Computed values

In-Ga-Zn oxide (amorphous, 2:1:3 metal atomic ratio), O atom (bonded to 2 In and 2 Zn; 3.17 Å from the defect) at an O vacancy holding two H (charge 0; as two H on metals; the missing O was bonded to 3 In and 1 Zn; nearest metals In at 2.0 Å, In at 2.1 Å, Zn at 2.5 Å, In at 2.6 Å and Zn at 3.2 Å) | HSE06 on r2SCAN geometries (remark: such values missed their lab check; a learned potential made the glass) | NQCC C_Q for ¹⁷O -3.52 MHz
reaction HCOOH* → HCOO* + H* on Ru(101̄5) precovered with 1.2 DMPD per nm², 1.69 nm² cell, dmpd: 2,4-dimethylpentadienyl | RPBE//rev-vdW-DF2 | activation energy (E_a) relative to the adsorbed reactant state 0.21 eV | E_a of the reverse step, with the products adsorbed apart as the reference 1.59 eV
In-Ga-Zn oxide (amorphous, 1:1:2 metal atomic ratio), Zn atom (bonded to 4 O; 3.90 Å from the defect) at an O vacancy holding one H (charge -1; as H on metal; the missing O was bonded to 1 Ga and 2 Zn; nearest metals Zn at 1.6 Å, Ga at 1.7 Å, Zn at 2.1 Å, Zn at 3.2 Å and Ga at 3.3 Å) | r2SCAN meta-GGA (remark: not checked against measurements; a learned potential made the glass; it may ionize in a larger cell; metals trap two of the electrons, and in HSE06 such forms are almost never as stable as charge +1; without the cell's charged background, about 0.2 eV higher per unit of positive charge; with the core hole its sign may differ) | initial-state contribution to the Zn 1s binding energy shift from the average over Zn atoms in the defect-free film -0.03 eV | Zn 1s BE shift (initial state only, same atom, defective minus pristine) 0.04 eV
Ge(110) surface with each topmost Ge atom bonded to one H atom, etch step (*Ge)(*GeH)2GeCl + H2O(g) → (*Ge)(*GeH)GeCl(OH) + *GeH2 (H2O breaking the Ge-Ge chain bond), simulation box with 1.36 nm² in-plane area | r2SCAN+rVV10 (remark: not checked against measurements) | adsorption energy ΔE_ads of the unreacted species (more negative = more strongly bound) -0.24 eV | E_rxn (product minus isolated reactants) 1.20 eV
Si₃Ge (space group P-4m2) in which N replaces 1.04% of the Si atoms (3.8×10²⁰ cm⁻³), ordered alloy, neutral dopant array, 4 Si nearest neighbours, unrelaxed cell (undoped r2SCAN lattice), site symmetry m, SOC off | LAK on r2SCAN geometries (remark: not checked against measurements; another form is close in energy, and other methods may prefer it) | electron–dopant scattering potential (rms matrix element × cell volume) for states 0.57 Å⁻¹ apart and 0.21 eV from the band edge 130 eV Å³
InSb (F-43m) at a substitutional Al doping level of 4.5×10²⁰ cm⁻³ (In-site dopant fraction x = 3.12%), without spin-orbit coupling, r2SCAN+rVV10 cell size and shape kept as before doping, periodically spaced neutral dopants | LAK on r2SCAN geometries (remark: not checked against measurements) | free-carrier-to-dopant ratio n_free/N_dop (carriers in host bands) 0.00
dissociation of surface-bound cyclo[CH(SiI)CHCHCHCH] into cyclo[CH(Si)CHCHCHCH]* and I* on Mo₅Si₃(110) terminated by Si | r2SCAN+rVV10//rev-vdW-DF2 (remark: the same calculation in rev-vdW-DF2 missed its lab check; a bond is so stretched that an adsorbate may be little more than its pieces; the barrier may be far too high, as the path may not begin at the reactant's lowest pose) | activation energy (E_a) relative to the adsorbed reactant state 0.78 eV
a-InGaO (In:Ga = 2:1), In atom (neighbours O at 2.06, 2.11, 2.17 and 2.24 Å; H at 1.88 Å; nearest metal Ga at 3.22 Å; 1.88 Å from the defect) at an O vacancy holding two H (charge 0; as two H on metals; the missing O was bonded to 4 In; nearest metals In at 2.2 Å, In at 2.2 Å, In at 2.3 Å, In at 2.4 Å and Ga at 3.7 Å) | LAK ΔSCF on r2SCAN geometries (remark: not checked against measurements; a learned potential made the glass) | XPS chemical shift ΔE_b of the In 3d level relative to its mean in the defect-free film -0.17 eV